First-principles data

At the r2SCAN level, the (010) surface of Bi4Sc2In6Ga4O21 (space group Cm) shows a surface energy σ of 1.02 J/m2. At the r2SCAN level, the (11-20) surface of Mo2SiAs (space group P-6m2) shows a surface energy σ of 2.21 J/m2. At the r2SCAN+rVV10 level, the Cs3KSe4(011) surface (space group Immm) (remark: may be polar) shows a surface energy σ of 0.32 J/m2. At the r2SCAN level, the ScTi3B6C(01-15) surface (space group R3m) shows a surface energy σ of 3.25 J/m2. At the r2SCAN level, the BaLa4Si3O13(10-11) surface (space group P6_3) shows a surface energy σ of 1.15 J/m2. At the r2SCAN level, the copper antimony ditelluride(11-20) surface (space group P3m1) shows a surface energy σ of 0.22 J/m2. At the r2SCAN+rVV10 level, the Cs2Te2S(021) surface (space group Cc) shows a surface energy σ of 0.25 J/m2. At the r2SCAN level, the (223) surface of Ga2Al3BiSb3As (space group P1) shows a surface energy σ of 0.60 J/m2. According to r2SCAN, the TbNiSi2(131) surface (space group Cmcm) (treated as non-magnetic) has a surface energy σ of 1.46 J/m2. According to r2SCAN+rVV10, the Al9Sb7Te3(001) surface (space group Imm2) has a surface energy σ of 0.41 J/m2. According to r2SCAN, the Ta5W4B2(170) surface (space group Cmmm) has a surface energy σ of 3.49 J/m2. Experiment gives ZrO2 (monoclinic, P21/c) a mean surface energy of 1.9 J/m² (surface enthalpy, derived from experimental data). According to r2SCAN, the rutile-type zirconia(100) surface has a surface energy σ of 1.33 J/m2. At the r2SCAN level, the (011) surface of Sr2Br3F13 (space group P-1) (remark: perhaps lowered by a distortion) shows a surface energy σ of 0.19 J/m2. At the r2SCAN+rVV10 level, the (103) surface of LuSbS3 (space group Pnma) shows a surface energy σ of 0.37 J/m2. At the r2SCAN level, the Na2GaAlSn4(110) surface (space group P2_1) shows a surface energy σ of 0.54 J/m2. According to r2SCAN, the (11-22) surface of Y3Mg3N5 (space group P63/mmc) has a surface energy σ of 1.92 J/m2. According to r2SCAN, the La3Al2I4(0001) surface (space group P3m1) has a surface energy σ of 0.02 J/m2. At the r2SCAN level, the tin monoxide(211) surface (space group P2_13) shows a surface energy σ of 0.39 J/m2. At the r2SCAN level, the (100) surface of ScGaTi2NbSbO12 (space group Cm) shows a surface energy σ of 1.13 J/m2. According to r2SCAN+rVV10, the ZnBeTe2(11-20) surface (space group R3m) has a surface energy σ of 0.45 J/m2. At the r2SCAN level, the (10-1) surface of Be2InGa3Sn2As8 (space group P2) shows a surface energy σ of 0.74 J/m2. At the PBEsol level, the YZrTaN4(010) surface (space group Pnma) shows a surface energy σ of 1.35 J/m2. At the r2SCAN level, the CrSi12As6(0001) surface (space group R-3) shows a surface energy σ of 0.37 J/m2. At the r2SCAN level, the CsSnBi(100) surface (space group C222_1) shows a surface energy σ of 0.16 J/m2. At the r2SCAN+rVV10 level, the (010) surface of SnGeSeS (space group Pmc21) shows a surface energy σ of 0.36 J/m2. At the r2SCAN level, the (010) surface of MgNb2O4 (space group Pnnm) (remark: may be polar) shows a surface energy σ of 1.97 J/m2. According to r2SCAN+rVV10, the cadmium diarsenide(411) surface (space group I4_122) has a surface energy σ of 0.70 J/m2. At the r2SCAN level, the Sc2SiS(100) surface (space group I4_1/amd) shows a surface energy σ of 0.79 J/m2. According to r2SCAN, the NaScTi7O16(011) surface (space group Pmm2) (remark: may be polar) has a surface energy σ of 0.53 J/m2. At the r2SCAN+U+rVV10 level, the Rb2WOF6(11-1) surface (space group Cm) shows a surface energy σ of 0.15 J/m2. At the r2SCAN+rVV10 level, the (110) surface of Tl2PdAs4Se6S2 (space group Cm) shows a surface energy σ of 0.21 J/m2. According to r2SCAN+rVV10, the KAl3SnP4(0001) surface (space group P6_3mc) (remark: may be polar) has a surface energy σ of 0.72 J/m2.